Calculated properties

| Formula | Symmetry | Case | Method | Remark | Result |
|---|---|---|---|---|---|
| N-doped amorphous Ga-Zn-O (one N_O, Ga:Zn = 1:2) | - | O site originally coordinated by Ga (1.82 Å) and two Zn (1.92 and 1.99 Å) | DFT (r2SCAN) | a learned potential made the glass; not checked against measurements, and a related check on crystals missed; a single hole may be bound too weakly; one site in one model | transition level ε(0/1-) measured down from the CBM 0.50 eV; transition level ε(0/1-) measured from the VBM 1.04 eV |
| HfF4(100) with one added HfF4 unit | - | reaction Hf(acac)3* + F* + Sn(acac)2(g) → Hf(acac)4* + SnF(acac)(g) at the added Hf atom (originally bonded to 6 F), 1.52 nm² cell | rev-vdW-DF2//r²SCAN+rVV10 | not checked against measurements; a state may be metastable; crowded by its periodic images | reaction energy of the ligand's uptake 0.42 eV |
| α-quartz SiO2 | P3221 | interstitial Ga, in the lowest form on its migration path | hybrid DFT (HSE06) | a rival form or path lies close; not checked against measurements | relaxation volume for q = +3, EF at the VBM -5.5 Å^3; relaxation volume ΔV_rel of the +3 charge state, Fermi energy at the conduction band edge 45.0 Å^3 |
| gaseous Si(OH)(OtBu) | - | name: (tert-butoxo)(hydroxo)silicon | PBE0-D3(BJ)//ωB97X-D3(BJ) | not checked against measurements | first vertical ionization energy 8.90 eV; adiabatic ionization energy 8.24 eV |
| a-Ta2O5 with an OH site density of 4.7 sites/nm² | - | reaction [C4H9S]* + MoO2Cl2 → Cl* + [C4H9S]MoO2Cl at a full inhibitor layer of butanethiol (bound by BuSH + OH* → C4H9S* + H2O; 3.1 per nm²), less one molecule per cell,, 1.27 nm² slab cell, gas phase at 10 Pa | transition-state theory on r²SCAN+rVV10 | not checked against measurements; one patch of a glass that a learned potential made; the slab has a lower form; with estimated vibrations | common logarithm of the net per-site reaction rate in s⁻¹ at 250 °C, competition from other reactions ignored 3.7; common logarithm of the net per-site reaction rate in s⁻¹ at 400 °C, competition from other reactions ignored 2.8; common logarithm of the net per-site reaction rate in s⁻¹ at 550 °C, competition from other reactions ignored 2.1 |
| pristine (100) surface of TiN | - | reaction [CH3O]* + Mo(NtBu)2(NMe2)2 → NMe2* + [CH3O]Mo(NtBu)2(NMe2) (Mo(NtBu)2(NMe2)2 = bis(tert-butylimido)bis(dimethylamido)molybdenum) at a full inhibitor layer of trimethoxy(propyl)silane (bound by Si(nPr)(OMe)3 → SiC5H13O2* + CH3O*; 1.7 per nm²), less one molecule per cell,, 1.78 nm² surface unit cell | rev-vdW-DF2//r²SCAN+rVV10 | not checked against measurements; in the adsorbed product the ligand only bridges to the surface | reaction energy before product desorption, relative to the separated reactants -0.09 eV |
| amorphous Ga-Zn oxide (Ga:Zn = 1:5) | - | O atom (neighbours Zn at 1.96 Å (which has 4 O), Zn at 1.97 Å (4 O), Zn at 2.03 Å (3 O), Zn at 2.07 Å (4 O); 5.45 Å from the defect) at an O vacancy holding one H (charge 0; as H on metal; the missing O was bonded to 1 Ga and 2 Zn; nearest metals Ga at 1.6 Å, Zn at 2.1 Å, Zn at 2.9 Å, Zn at 3.1 Å and Zn at 3.5 Å) | LAK on r²SCAN geometries | not checked against measurements; a learned potential made the glass; this form is never the stable one in HSE06 | one-third of the trace of the ¹⁷O hyperfine tensor -51.2 MHz; ¹⁷O hyperfine coupling Axx (smallest-magnitude principal value) -42.6 MHz; principal ¹⁷O hyperfine coupling constant of intermediate magnitude -42.7 MHz; largest-magnitude principal component of the oxygen-17 hyperfine interaction -68.3 MHz |
| Si(111) bearing one H per top Si atom, following adsorption of 3.5 HCl per nm² | - | surface unit cell of 1.15 nm² | r²SCAN+rVV10 | a rebuilt layer, which a real surface needn't reach | Q_Bader (mean) of added Cl bound to 1 Si -0.77 e; mean length of the Cl-Si bonds formed by added Cl with Si coordination number 1 2.057 Å |
| AlN | - | Ge atom occupying a N lattice site, charge 0, spin 1/2, about C1 symmetry, nucleus: Al with 4 N at 1.87 to 1.90 Å, 4.83 Å from the atom with the most spin | r²SCAN on HSE06 geometries | the sign means little, as η is near 1 | ²⁷Al CQ 2.18 MHz |
| ligand-exchange equilibrium [Fe(H2O)6]³⁺ + S2O3²⁻ ⇄ [Fe(S2O3)(H2O)5]⁺ + H2O in aqueous medium | - | ligand, in any protonation state: thiosulfate | r²SCAN-D4/SMD//B3LYP-D4 with 12 explicit outer waters | the same calculation in ωB97M-V/SMD missed its lab check; the method's mean absolute error on like measurements is 1.9 log units | lg K for complex formation at 25 °C 6.5 |
| missing O atom at the (010) 180° domain wall of ferroelectric orthorhombic HfO2 (space group Pca2₁) | - | with the tetragonal pattern reversed and the polar layers in register, which is locally Pbca, at +1% biaxial strain across the polar axis, charge 0, defect at (0.25, 0.75, 0.25) of the non-polar parent's cell, 3-fold O site, one defect per 53 Å² of wall | PBEsol on r²SCAN+rVV10 geometries | not checked against measurements | binding energy of the defect to the domain wall, positive for attraction 0.013 eV; absolute value of the defect energy difference between the two domains 0.000 eV |
| gas-phase dissociative ionization e⁻ + GeH2Et2 → GeH2Et + C2H5⁺ + 2 e⁻ | - | - | B2GP-PLYP-D3(BJ)//ωB97X-D3(BJ) | not checked against measurements | thermochemical threshold Eth(0 K) 11.25 eV |
| the gas-phase dissociation SnMe3(SMe) → SnMe3 + SMe | - | - | ωB97M-V//ωB97X-D3(BJ) | not checked against measurements | dissociation energy at 0 K 3.08 eV |
| ordered Ga0.125Al0.875N | Cm, no. 8 | Co at an interstitial site, alloy with ordered site occupancies | DFT (r2SCAN) | - | r_min(Co–N), charge state q = +3 2.01 Å; r_min(Co–N), charge state q = +1 2.07 Å; r_min(Co–N), charge state q = 0 1.86 Å; r_min(Co–N), charge state q = -1 1.91 Å |
| (10-14) facet of CoCl2 | - | reaction Co(CH3)* + Cl* → Co vacancy + CoCl(CH3)(g) at a top Co atom (originally bonded to 5 Cl), surface unit cell of 1.49 nm² | RPBE//r²SCAN+rVV10 | not checked against measurements; another spin state is close in energy | energy required for desorption of the etch product 0.43 eV |
| a-InGaZnO4 at a low density of 5.53 g/cm³ | - | In atom (with a share of the trapped electrons; neighbours O at 2.09, 2.23, 2.31 and 2.42 Å; nearest metal Zn at 2.79 Å; 1.69 Å from the defect) at an O vacancy holding one H (charge -1; as H on metal; the missing O was bonded to 2 In and 1 Zn; nearest metals Zn at 1.7 Å, In at 1.7 Å, In at 2.3 Å, Zn at 3.2 Å and In at 3.3 Å) | LAK on r²SCAN geometries | such values missed their lab check, which had only other elements; a learned potential made the glass; metals trap two of the electrons, and in HSE06 such forms are almost never as stable as charge +1 | indium-115 quadrupolar coupling C_Q -240 MHz; EFG tensor asymmetry 0.60 |
| product complex (PC) for the ligand exchange TaBr5(g) + AlH3(g) → TaHBr4(g) + AlH2Br(g) | - | multiplicity: singlet | ωB97X-D3(BJ) | - | Ta-Br bond length (bond that breaks during the reaction) 4.60 Å; Mayer bond order of the Ta–Br bond broken in the reaction 0.00; Al-H bond length (bond that breaks during the reaction) 2.30 Å; Mayer bond order of the Al–H bond broken in the reaction 0.06; separation of the tantalum and hydrogen atoms between which the reaction forms a bond 1.75 Å; Mayer bond order of the Ta–H bond formed in the reaction 0.87 |
| Si3N4 with an overlayer of SiO2 (model 2) | - | mean line of the regular Si atoms inside the amorphous Si3N4 in a stack | PBEsol on HSE06 geometries | one small model of the interface; the frozen core made Si's shifts 12% too large in test molecules | RMS deviation of per-atom initial-state Si 2p shifts from their mean 0.27 eV |
| gas-phase dissociative ionization e⁻ + In(NMe2) → In⁺ + NMe2 + 2 e⁻ | - | - | PBE0-D3(BJ)//ωB97X-D3(BJ) | not checked against measurements | thermochemical threshold Eth(0 K) 8.18 eV |
| bare monoclinic ZrO2(-111) | - | C atom (in C2H6N; bonded to 3 H and N; 1.5 Å above the adsorbate-free surface's top heavy atom) of the adsorbed product of the step SiMe3(NMe2) → SiMe3* + NMe2*, coverage 0.75 per nm² | r²SCAN+rVV10 | the product may have lower forms | shortest C–H bond length 1.08 Å; distance from C to its farthest bonded H neighbor 1.10 Å; C–N bond length 1.47 Å |
| the reaction RhCl* + H* → Rh* + HCl* on Si-terminated MnP-type RhSi(011) (axes b < a < c) | - | - | optB88-vdW//rev-vdW-DF2 | this method puts whole depositions too far uphill | reaction energy for separately adsorbed reactants and products 1.40 eV |
| thermal Rh ALD on a Rh(111) substrate with RhCp(CO)2 as the precursor, CH3CH2I as the first co-reactant and H2 as the second | - | doses: 10 Pa for 2 s then 100 Pa for 10 s then 100 Pa for 10 s, with 5 s purges | a mean-field microkinetic model on rev-vdW-DF2 (worse than guessing on published processes) | this model missed its lab check; the model has no sink for the precursor's carbon, so any that stays limits growth; self-limited growth | net Rh GPC at 100 °C 0.27 atoms/nm²; net Rh GPC at 300 °C 6.8 atoms/nm²; net Rh GPC at 400 °C 4.4 atoms/nm² |
| an isolated pair of neutral Rb and Te atoms | - | lowest electronic state found, relative to the separate atoms | scalar-relativistic Hartree-Fock | not checked against measurements | interaction energy ΔE_int at 2.2 Å 3.945 eV; interaction energy ΔE_int at 2.4 Å 1.459 eV; interaction energy ΔE_int at 2.6 Å 0.075 eV |
| (CH3)3CNH2 adsorbed on the Ru(0001) surface | - | - | rev-vdW-DF2 | - | shortest N–Ru bond length between adsorbate and surface 2.23 Å; r_max(C–C), adsorbate-internal bonds 1.54 Å; length of the C–N bond in the adsorbed state 1.51 Å |